Calculated properties

We ran r²SCAN molecular dynamics on a recoiling Ge atom in Ge (space group Fd-3m) (bonded to 4 Ge, 144-atom cell at 0 K, kicked about 3° off [100], 52° from pointing at a bonded neighbour, on a line that passes 1.9 Å from the Ge atom 1.5 Å ahead, one trajectory after a recoil of 17.2 eV) and found that its elapsed time t at peak PE is 171.0 fs, its recoil atom displacement at peak potential energy is 4.33 angstrom and its closest approach between any two germanium atoms in the cell is 2.03 angstrom.